First-principles data

Calculations on Na2YbCdSb2 in Pmc2_1 with HSE06 yield a calculated minimum direct energy gap of 0.84 eV, a calculated band gap with SOC of 0.65 eV and a calculated SOC-corrected minimum direct gap of 0.65 eV.

With HSE06, we obtain for TlZnBe3F9 in P-6c2 a calculated minimum direct energy gap of 6.53 eV, a calculated band gap with SOC of 6.21 eV and a calculated SOC-corrected minimum direct gap of 6.29 eV.

With HSE06, we obtain for CuScSeS in C2/m a calculated minimum direct energy gap of 1.77 eV and a calculated band gap with SOC of 1.65 eV.

Calculations on PtCrTaO6 in P4_2nm with HSE06 yield a calculated minimum direct energy gap of 2.66 eV and a calculated band gap with SOC of 2.55 eV.